PBE0-D3(BJ)//ωB97X-D3(BJ) gives the gas-phase dissociative ionization e⁻ + GeCl2(OMe2) → GeCl2⁺ + Me2O + 2 e⁻ (remark: not checked against measurements) a thermochemical threshold energy at 0 K of 10.68 eV.
DFT-PBEsol predicts that LaRu4P12 (space group Im-3) (r2SCAN structure) has a mean Fermi velocity of 2.41 ×10⁵ m/s.